{"compound": "CH3C(C)C(CH2)O(ads) → CH3C(C)C(CH)O(ads) + H(ads) on the Ru(0001) surface", "method": "harmonic transition-state theory on RPBE//rev-vdW-DF2", "log10 of the forward rate constant in s⁻¹ (200 °C)": 6.6, "log10 of the forward rate constant in s⁻¹ (300 °C)": 7.8, "log10 of the forward rate constant in s⁻¹ (400 °C)": 8.6, "log10 of the backward rate constant in s⁻¹ (300 °C, per site at unit coverages)": 4.5}
{"compound": "the reaction SiH2Cl* → SiHCl* + H* on Mo(321)", "method": "harmonic transition-state theory on r2SCAN+rVV10//rev-vdW-DF2", "remark": "the same calculation in rev-vdW-DF2 missed its lab check on barriers", "log10 of the forward rate constant in s⁻¹ (200 °C)": 12.5, "log10 of the forward rate constant in s⁻¹ (300 °C)": 12.6, "log10 of the forward rate constant in s⁻¹ (400 °C)": 12.8, "log10 of the backward rate constant in s⁻¹ (300 °C, per site at unit coverages)": 8.4}
{"compound": "loss of one H atom from adsorbed BH3 to the Rh(111) surface, leaving BH2* and H*, at a boron precoverage of 23.8 atoms per nm²", "system": "slab cell with a surface area of 1.01 nm²", "method": "harmonic transition-state theory on optB88-vdW//rev-vdW-DF2", "remark": "the same calculation in rev-vdW-DF2 missed its lab check on clean surfaces' barriers; the surface itself rearranges; the layer rearranges into a lower form than its reference; an adsorbed state may be short-lived; the layer has a lower arrangement that the search missed; counts from the reactant's rearranged layer; the top may be too high, as its layer is in a higher form than the reactant's", "log10 of the forward rate constant in s⁻¹ (200 °C)": 8.8, "log10 of the forward rate constant in s⁻¹ (300 °C)": 9.5, "log10 of the forward rate constant in s⁻¹ (400 °C)": 10.0, "log10 of the backward rate constant in s⁻¹ (300 °C, per site at unit coverages)": 10.5}
{"compound": "reaction Ir(Cp)* → Ir(cyclo[CCHCHCHCH])* + H* on Ir(211)", "method": "harmonic transition-state theory on optB88-vdW//rev-vdW-DF2", "remark": "the same calculation in rev-vdW-DF2 missed its lab check on barriers", "log10 of the forward rate constant in s⁻¹ (200 °C)": 6.3, "log10 of the forward rate constant in s⁻¹ (300 °C)": 7.5, "log10 of the forward rate constant in s⁻¹ (400 °C)": 8.3, "log10 of the backward rate constant in s⁻¹ (300 °C, per site at unit coverages)": 5.9}